First-principles data

formula & system & functional & remark & segregation energy from the film's middle (negative if favorable) [eV per Al] \\
\hline
isolated slab with 6 metal-atom layers built from bulk ferroelectric Pca21 ZrO2 in the (010) orientation & c-polar, 2×1 surface cell (54 Å²), clean faces, 1 Al_Zr + 1 H_i, both at the second cation layer & LDA on r2SCAN+rVV10 geometries & the same calculation in r2SCAN+rVV10 missed its lab check & -0.668 \\